an extra rhodium atom in sp² amorphous BN (charge -1, mean over cells' lowest sites) was studied in r2SCAN meta-GGA (remark: the glass is a bond-switching model), where its QTAIM charge of Rh equals -0.06 e and its M_tot equals 0.0 μB.